At the r2SCAN meta-GGA level, Nd₄FeOS₆ (space group P6₃mc, hexagonal) shows an other spins edge below the valence band top of 0.54 eV and an other spins edge above the conduction band bottom of 1.63 eV.

According to r²SCAN+rVV10, Rb₃PaNp₃S₈ (space group R-3m, rhombohedral) has an other spins edge below the valence band top of 2.59 eV and an other spins edge above the conduction band bottom of 0.47 eV.